| compound | space group | functional | result |
|---|---|---|---|
| ZrNiPdSn | F-43m | r2SCAN meta-GGA | interband ε2 (3 eV) 14; interband ε2 (5 eV) 11 |
| Fe$_{2}$B$_{7}$ | Pbam | r2SCAN meta-GGA | interband ε2 (3 eV) 12; interband ε2 (5 eV) 9.9 |
| Ba2TiS4 | Pnma | r²SCAN+rVV10 | mean Bader charge (Ba) 1.52 e; mean Bader charge (Ti) 1.76 e; mean Bader charge (S) -1.20 e |
| HfNbCuSi2 | C2/m | r2SCAN meta-GGA | nearest neighbours (Cu–Si) 2.28 Å; nearest neighbours (Nb–Si) 2.63 Å; nearest neighbours (Hf–Si) 2.69 Å |